Calculated properties

We ran r2SCAN meta-GGA on a Ga atom (with a share of the trapped electrons; neighbours O at 1.82 and 1.89 Å; nearest metal Ga at 2.43 Å; 1.2 Å from the defect) at an O vacancy (charge 0; the missing O was bonded to 2 Ga and 1 Zn; nearest metals Ga at 1.2 Å, Ga at 1.7 Å, Zn at 2.7 Å, Ga at 3.1 Å and Zn at 3.3 Å) in amorphous Ga-Zn-O with Ga:Zn = 1:1 (remark: such values missed their lab check; a learned potential made the glass) and found that its ⁷¹Ga quadrupolar coupling constant C_Q is 54.1 MHz and its quadrupolar asymmetry parameter ηQ is 0.70. When one impact of a neutral 15 eV Ar atom on clean β-Si₃N₄ (0001) surface after reconstruction (impacting along the normal, with in-plane distances of 1.78 Å from N (0.8 Å below the surface top) and 0.46 Å from Si (1.9 Å below the surface top), at 0 K) is calculated with r²SCAN molecular dynamics (remark: not checked against measurements; one trajectory, not a mean), the number of substrate bonds left broken is 0.00. When Pd5/MoS₂ monolayer, freestanding, with 1 in 16 top S atoms vacant (lowest-lying isomer found, unreacted with the support) is calculated with r²SCAN+rVV10 (remark: this method missed its lab check; this method wrongly makes the bulk metal magnetic), the excess energy per atom relative to the bulk metal is 1.13 eV. When a Ga atom (bonded to 4 O; 3.93 Å from the defect) at interstitial H (charge -1; as a hydroxyl; nearest metals Ga at 2.5 Å, Ga at 2.6 Å, Ga at 2.9 Å, Ga at 3.2 Å and Ga at 3.2 Å) in amorphous Ga₂O₃ is calculated with HSE06 on r²SCAN geometries (remark: such values missed their lab check; a learned potential made the glass; it may ionize in a larger cell; metals trap two of the electrons), the ⁷¹Ga quadrupolar coupling constant C_Q is -18.7 MHz. When a Ga atom (bonded to 5 O; 2.47 Å from the defect) at an O vacancy (charge +2; the missing O was bonded to 2 In and 2 Ga; nearest metals In at 2.1 Å, Ga at 2.2 Å, In at 2.2 Å, Ga at 2.5 Å and Ga at 3.7 Å) in amorphous In-Ga oxide (In:Ga = 2:1) is calculated with LAK on r²SCAN geometries (remark: such values missed their lab check; a learned potential made the glass), the ⁷¹Ga quadrupolar coupling constant C_Q is 17.8 MHz. When an I atom (bonded to 2 Hf of the surface) of reacted TiI4 (split into I3Ti (on Hf and O) and I (on Hf)) on bare monoclinic HfO2(-111) (coverage 0.76 per nm²) is calculated with r²SCAN on r²SCAN+rVV10 geometries (remark: other products may be lower), the ground-state Bader charge of I is -0.60 e, the I Bader charge (core-hole state, incl. hole charge) is 0.09 e and the screening electrons gained by the adsorbate with the core hole (Bader count, which overstates charge transfer) is 0.23. We ran DD-r²SCAN on Ni_Zr in monoclinic zirconium(IV) oxide (space group P2₁/c) (total magnetic moment 2 μB for q = +2 and 1 μB for q = +1, metastable configuration at q = +2) (remark: the same atoms are lower as another defect; from an extrapolated curve; such values missed their lab check) and found that its relaxation energy in charge state +2, from the equilibrium geometry of charge state +1 is 1.03 eV and its electron–phonon coupling strength (Huang–Rhys factor) in charge state +2, from the geometry of charge state +1 is 26. When an In atom (bonded to 6 O; 3.54 Å from the defect) at interstitial H (charge -1; as H on metal; nearest metals Zn at 1.6 Å, Ga at 1.7 Å, Ga at 3.5 Å, In at 3.5 Å and In at 3.6 Å) in amorphous indium gallium zinc oxide with an atomic ratio of In:Ga:Zn = 1:1:2 is calculated with r2SCAN meta-GGA (remark: such values missed their lab check, which had only other elements; a learned potential made the glass; usually not the lowest form at this charge), the C_Q(¹¹⁵In) is 259 MHz and the quadrupolar asymmetry parameter ηQ is 0.46. We ran PBEsol on HSE06 geometries on Si on Al's site next to Zn on Al's site in alpha-Al2O3 (space group R-3c) (charge +1, spin 1/2, about C1 symmetry, nucleus: O with 4 Al at 1.85 to 1.99 Å, 5.92 Å from the atom with the most spin) and found that its ¹⁷O Fermi contact term is -3.27 MHz, its ¹⁷O dipolar hyperfine coupling T (A∥ = a_iso + 2T) is -5.20 MHz, its ¹⁷O nuclear quadrupole coupling e²Qq/h is 2.21 MHz and its N↑ − N↓ in the atom's Voronoi cell is 0.032 electrons. When the band of the N-C stretch of CH2 bonded to C and N (mixed with the N-C stretch of CH3 bonded to N; the highest in wavenumber of 3 such; 3 modes per cell) at the reacting site after the step Hf(NEtMe)4 → Hf(NEtMe)3* + NEtMe* on bare α-quartz SiO₂(0001), closed by siloxane bridges (cell area 1.4 nm²) is calculated with r²SCAN+rVV10 (remark: the product may have lower forms), the average length of the bonds undergoing the stretching vibration is 1.455 Å, the Cartesian spring constant between the bonded atoms along the internuclear axis is 19.0 eV/Å² and the band composition (share of the assigned motion) is 43 %. When a Ga atom (with a share of the trapped electrons; neighbours O at 1.90, 1.91 and 1.93 Å; nearest metal In at 2.68 Å; 3.85 Å from the defect) at interstitial H (charge -1; as a hydroxyl; nearest metals Ga at 2.5 Å, In at 2.7 Å, In at 2.8 Å, In at 3.2 Å and Ga at 3.2 Å) in amorphous indium gallium zinc oxide with an atomic ratio of In:Ga:Zn = 1:4:1 is calculated with r2SCAN meta-GGA (remark: a learned potential made the glass; metals trap two of the electrons, and in HSE06 such forms are almost never as stable as charge +1), the excess s-electron population in the atomic sphere over that of the same atom in the absence of the defect is 0.14. We ran ωB97M-V/SMD//B3LYP-D4 with 12 explicit outer waters and a learned potential's vibrations on the aqueous conversion of [Ba(C2O4)(OH)(H2O)6]⁻ (dodecahedral, singlet, ligand bound by 1 carboxyl O) to [Ba(C2O4)(OH)(H2O)4]⁻ (pentagonal bipyramidal, singlet, ligand bound by 2 carboxyl O) (balanced by liquid water; ligand, in any protonation state: oxalate) (remark: not checked against measurements; unsure by about 10 kJ/mol) and found that its ΔG⦵ at 25 °C is 8.0 kJ/mol. We ran transition-state theory on HSE06-D3(BJ)//r²SCAN+rVV10 on the etch step (*O)2(*SiCl)SiCl + Cl2(g) → (*O)2SiCl2 + *SiCl2 (Cl2 breaking the Si-Si dimer bond; O inserted in two of its back bonds) on (2×1) Si(100) with one chlorine atom chemisorbed on each atom of the surface dimers (1.18 nm² surface cell) (remark: r2SCAN+rVV10 missed its lab check on barriers; a lower path may exist) and found that its common logarithm of the rate in s⁻¹ per empty site for crossing the barrier from the gas at 1 Torr and 25 °C is -11.6, its common logarithm of the rate in s⁻¹ per empty site for crossing the barrier from the gas at 1 Torr and 250 °C is -5.6, its common logarithm of the rate in s⁻¹ per empty site for crossing the barrier from the gas at 1 Torr and 600 °C is -2.2, its base-10 logarithm of the first-order rate constant in s⁻¹ for reaction of the adsorbed reactant at 25 °C is -4.8 and its base-10 logarithm of the first-order rate constant in s⁻¹ for reaction of the adsorbed reactant at 250 °C is 2.1. We ran rev-vdW-DF2 on the reaction Ru(C2H5)Cp(CO)2* → Ru(CH3CH)Cp(CO)2* + H* on Ru(10-15) precovered with 1.8 (Cp) per nm² (surface cell area 1.69 nm²) (remark: this method missed its lab check on clean surfaces' barriers; the barrier may be far too high, as the path may not begin at the reactant's lowest pose) and found that its forward activation barrier from the adsorbed reactant is 0.40 eV and its ETS − E(gas-phase reactant) is -2.73 eV. When solid La(hmds)(C5Me5)2 (molecular crystal, space group P-3, 6 formula units per primitive cell) is calculated with rev-vdW-DF2 (remark: this method missed its lab check on differences between like compounds; this functional's sublimation energies depend on the pseudopotentials), the sublimation energy at 0 K without ZPE is 150.2 kJ/mol, the estimated sublimation enthalpy ΔH_sub at 298 K (static ΔE_sub − 2RT) is 145.2 kJ/mol, the energy cost of breaking up the lattice into free molecules without geometry relaxation is 157.9 kJ/mol and the energy of the gas-phase optimised molecule relative to the isolated molecule in its crystal conformation is -7.7 kJ/mol. We ran RPBE on rescaled PBEsol geometries on the solute element Mo at the (111)-oriented free surface of elemental rhodium (Rh) (space group Fm3̄m) (unreconstructed vicinal (332) surface, close-packed B-type steps (triangular microfacet), terrace width 12.3 Å, one Mo per 8.0 Å of step length, relative to Mo substituting for a surface Rh atom at the terrace center) (remark: not checked against measurements; a single point with large forces left, so relaxing it would change the energy) and found that its E_site (solute replacing Rh at the step edge) is 0.12 eV, its substitutional site energy at a surface-layer Rh position at the step bottom is -0.48 eV, its site energy as a step-attached adatom (extra Rh atom referenced to the bulk) is 0.90 eV and its terrace adatom site energy E_site (bulk reference for the extra host Rh atom) is 1.69 eV. When substitutional Ta on the W site in amorphous Ru₄₆W₂₈N₂₆ (unweighted average over sites) is calculated with PBEsol on r²SCAN geometries (remark: not checked against measurements; a learned potential made the glass; only 2 sites gave a value; sites were chosen for an easy hop of the host's atom), the defect-pair binding energy with a neighbouring V_W (positive: attractive, negative: repulsive) is -0.13 eV, the migration barrier into a neighboring W vacancy is 1.09 eV and the ΔEa vs W self-diffusion, vacancy hop (barrier difference − binding) is -0.07 eV. When nitrogen incorporated in place of oxygen in an amorphous Ga-Zn-O network (Ga-to-Zn ratio of 1 to 2) (on a host O site, original nearest neighbours Ga (1.86 Å), Ga (1.88 Å) and Zn (1.96 Å)) is calculated with r2SCAN meta-GGA (remark: a learned potential made the glass; not checked against measurements, and a related check on crystals missed; one site in one model), the transition level ε(−/+) measured from the VBM is 0.41 eV. We ran ωB97M-V//ωB97X-D3(BJ) on the gas-phase oxidative addition Rh(EtCp) + PH3 → RhH(EtCp)(PH2) (remark: this method missed its lab check on transition metals' reaction enthalpies) and found that its enthalpy change of the reaction at 298 K is -167.7 kJ/mol, its Gibbs free energy of reaction at 100 °C and 1 bar is -103.5 kJ/mol, its Gibbs free energy of reaction at 200 °C and 1 bar is -86.0 kJ/mol, its Gibbs free energy of reaction at 300 °C and 1 bar is -68.6 kJ/mol and its Gibbs free energy of reaction at 400 °C and 1 bar is -51.5 kJ/mol. When migration of the Re interstitial in niobium(III) nitride (NbN) (space group P6̄m2) is calculated with r2SCAN meta-GGA (remark: not checked against measurements), the in-plane migration barrier, (001) plane is 1.67 eV, the Em (3D) is 2.24 eV and the solution energy at the highest saddle point, relative to bulk Re is 13.98 eV. When an N atom (in NH; bonded to H, and to 4 Ta of the surface) of the adsorbed product of the step NH2* → NH* + H* (earlier: NH2 is adsorbed alone) on clean Ta(110) (at a coverage of 0.81/nm²) is calculated with RPBE ΔSCF on r²SCAN+rVV10 geometries (remark: not checked against measurements; the product may have lower forms), the EB(N 1s) + Φ(adsorbate-free surface) − EB(N 1s of N bonded to 3 H in gas-phase NH₃) is -3.48 eV. When the reaction NH2(surface) + 1/2 F2(g) → F(surface) + 1/2 N2(g) + H2(g) on GaN(10-10), with one NH2 on each top Ga and one H on each top N, after replacing 1.0 NH2 per nm² by F (0.99 nm² cell) is calculated with RPBE//r²SCAN+rVV10 (remark: not checked against measurements), the avg. reaction energy, zero to current coverage is -2.99 eV. We ran RPBE on Mo substituting for W at the (114)[1-10] symmetric tilt grain boundary in C11b WSi2 (one solute atom per 0.82 nm²) (remark: not checked against measurements) and found that its minimum segregation energy over all sites, relative to a substitutional site in bulk WSi₂ (negative if bound) is -0.04 eV. We ran r²SCAN-D4/SMD//B3LYP-D4 on the aqueous cleavage of the Si-O bond of Si-OH at a corner of the cage Si4O6, whose other corners bear H (a cluster model of SiO2) by HF2⁻ (associative pathway, 3 additional explicit waters, etchant concentration 1 mol/L) (remark: this method missed its lab check) and found that its activation free energy from the separated reactants to the first transition state (Si–F bond formation) at 25 °C is 27.8 kJ/mol, its Gibbs free energy of the first intermediate (adduct) relative to the separated reactants at 25 °C is 0.5 kJ/mol, its Gibbs free energy of TS2 (Si–F bond formation and 3 H transfers) relative to the separated reactants at 25 °C is 18.7 kJ/mol, its free energy of intermediate 2 (an adduct) with respect to the isolated reactants at 25 °C is -30.3 kJ/mol and its ΔG(TS3, Si–O cleavage) vs. separated reactants at 25 °C is -0.7 kJ/mol.